DFT results

We ran PBEsol on neutral C at an interstitial site in NbTi5N6 in C2/m (36-atom supercell) and found that its density of states within about 0.4 eV of the Fermi energy is 0.394 states/eV per atom.
We ran PBE on the (10-10) surface plane of MoVN2 in P-3m1 (film 9.6 angstroms in thickness) and found that its density of states within about 0.2 eV of the Fermi energy is 0.490 states/eV per atom.